First-principles data

LAK on r2SCAN geometries predicts that an O atom (bonded to 3 Ga at 1.84 to 1.91 Å) in a-GaZnO (Ga:Zn = 2:1) (defect-free, melt-quenched sample 8) (remark: such values missed their lab check; a learned potential made the glass) has a quadrupole coupling C_Q of ¹⁷O of 4.90 MHz. LAK on r2SCAN geometries predicts that an O atom (bonded to 3 In and 1 Zn; 2.38 Å from the defect) at an O vacancy (charge 0; the missing O was bonded to 2 In, 1 Ga and 1 Zn; nearest metals In at 1.7 Å, Ga at 1.8 Å, In at 2.7 Å, Zn at 2.7 Å and Ga at 3.6 Å) in amorphous In-Ga-Zn oxide (In:Ga:Zn = 3:1:2) (remark: such values missed their lab check; a learned potential made the glass; the sign means little, as η is near 1) has a quadrupole coupling C_Q of ¹⁷O of 1.31 MHz. LAK on r2SCAN geometries gives an O atom (bonded to 1 In and 2 Zn at 1.91 to 2.12 Å) in amorphous In-Ga-Zn oxide (In:Ga:Zn = 4:1:1) (defect-free, quenched sample 6) (remark: such values missed their lab check; a learned potential made the glass) a quadrupole coupling C_Q of ¹⁷O of 4.82 MHz. HSE06 on r2SCAN geometries gives an O atom (bonded to 2 In and 1 Ga; 2.93 Å from the defect) at interstitial H (charge -1; as H on metal; nearest metals Zn at 1.6 Å, Ga at 1.8 Å, In at 3.1 Å, In at 3.3 Å and In at 3.3 Å) in a-In–Ga–Zn–O with cation ratio In:Ga:Zn = 3:1:1 (remark: such values missed their lab check; a learned potential made the glass; usually not the lowest form at this charge) a quadrupole coupling C_Q of ¹⁷O of 5.84 MHz. HSE06 on r2SCAN geometries gives an O atom (bonded to 1 In and 2 Zn; 2.76 Å from the defect) at interstitial H (charge +1; as a hydroxyl; nearest metals Zn at 2.3 Å, Zn at 2.5 Å, In at 2.8 Å, In at 2.8 Å and In at 3.0 Å) in a-InZnO (In:Zn = 1:3) (remark: such values missed their lab check; a learned potential made the glass; includes a lasting rearrangement of the glass) a quadrupole coupling C_Q of ¹⁷O of 4.52 MHz. HSE06 on r2SCAN geometries predicts that an O atom (bonded to 2 Ga; 3.86 Å from the defect) at interstitial H (charge +1; as a hydroxyl; nearest metals Ga at 2.5 Å, Ga at 2.6 Å, In at 2.7 Å, Ga at 3.2 Å and Ga at 3.4 Å) in a-InGaO (In:Ga = 1:5) (remark: such values missed their lab check; a learned potential made the glass; includes a lasting rearrangement of the glass) has a quadrupole coupling C_Q of ¹⁷O of -7.73 MHz. HSE06 on r2SCAN geometries gives an O atom (bonded to 2 Ga and 1 Zn; 2.96 Å from the defect) at an O vacancy (charge 0; the missing O was bonded to 2 Ga and 1 Zn; nearest metals Zn at 1.4 Å, Ga at 1.7 Å, Ga at 3.0 Å, Ga at 3.1 Å and Ga at 3.4 Å) in a-GaZnO (Ga:Zn = 1:1) (remark: such values missed their lab check; a learned potential made the glass) a quadrupole coupling C_Q of ¹⁷O of 5.98 MHz. LAK on r2SCAN geometries predicts that an O atom (bonded to 3 Ga at 1.87 to 1.95 Å) (the lower in coupling of 2 such) in a-GaZnO (Ga:Zn = 5:1) (defect-free, melt-quenched sample 3) (remark: such values missed their lab check; a learned potential made the glass; the sign means little, as η is near 1) has a quadrupole coupling C_Q of ¹⁷O of 4.44 MHz. LAK on r2SCAN geometries predicts that an O atom (bonded to 1 In and 2 Ga; to 2 In and 2 Ga without the defect; 2.83 Å from the defect) at an O vacancy (charge +2; the missing O was bonded to 2 In and 1 Ga; nearest metals Ga at 2.6 Å, In at 2.6 Å, In at 2.8 Å, In at 3.2 Å and In at 3.4 Å) in a-InGaO (In:Ga = 2:1) (remark: such values missed their lab check; a learned potential made the glass; includes a lasting rearrangement of the glass) has a quadrupole coupling C_Q of ¹⁷O of 5.20 MHz. LAK on r2SCAN geometries predicts that an O atom (bonded to 2 Ga and 1 Zn; 3.91 Å from the defect) at interstitial H (charge -1; as a hydroxyl; nearest metals Ga at 2.3 Å, Ga at 2.4 Å, Ga at 2.6 Å, Ga at 2.7 Å and Ga at 2.8 Å) in amorphous In-Ga-Zn oxide (In:Ga:Zn = 1:4:1) (remark: such values missed their lab check; a learned potential made the glass; metals trap two of the electrons, and in HSE06 such forms are almost never as stable as charge +1; includes a lasting rearrangement of the glass) has a quadrupole coupling C_Q of ¹⁷O of 5.30 MHz. LAK on r2SCAN geometries gives an O atom (bonded to 3 In; 3.43 Å from the defect) at an O vacancy holding one H (charge -1; as H on metal; the missing O was bonded to 2 In and 2 Zn; nearest metals Zn at 1.8 Å, In at 1.8 Å, Zn at 2.3 Å, In at 2.3 Å and Zn at 3.3 Å) in amorphous In-Zn oxide (In:Zn = 2:1) (remark: such values missed their lab check; a learned potential made the glass; the structure isn't a minimum in HSE06; it may ionize in a larger cell; metals trap two of the electrons, and in HSE06 such forms are almost never as stable as charge +1) a quadrupole coupling C_Q of ¹⁷O of 3.66 MHz. r2SCAN predicts that an O atom (bonded to 3 In and 1 Zn; 3.93 Å from the defect) at interstitial H (charge -1; as H on metal; nearest metals Ga at 1.6 Å, In at 2.9 Å, In at 3.1 Å, Zn at 3.2 Å and In at 3.3 Å) in amorphous In-Ga-Zn oxide (In:Ga:Zn = 10:1:1) (remark: such values missed their lab check; a learned potential made the glass; the structure isn't a minimum in HSE06; usually not the lowest form at this charge) has a quadrupole coupling C_Q of ¹⁷O of 2.27 MHz and a field-gradient asymmetry η of 0.24.